{"formula": "CrPoBr", "sg": "P3m1", "xc": "r²SCAN+rVV10", "E_hull [meV atom⁻¹]": 0.0, "energy of cohesion [eV/atom]": 3.16, "ρ_calc [g/cm3]": 6.78, "formation energy E_f calculated with spin–orbit coupling (SOC) [eV/atom]": -0.556}